Simulation summary

Formula, Functional, Remark, "log10(k1/s⁻¹), forward step, T = 200 °C", "log10(k1/s⁻¹), forward step, T = 300 °C", "log10(k1/s⁻¹), forward step, T = 400 °C", log10 of the backward rate constant in site⁻¹ s⁻¹ at 300 °C and unit coverages
dissociation of adsorbed PH2 into PH* and H* on Al-terminated NiAl(100), harmonic transition-state theory on rev-vdW-DF2, this method missed its lab check on barriers, 7.4, 8.4, 9.2, 0.5